Computed values

We ran Meep, on r2SCAN with the gap of HSE06 on La4Ga2O9 cuspidine and found that its wire-grid polarizer extinction ratio at 193 nm is 7.6 dB and its wire-grid polarizer transmittance at 193 nm is 56 %.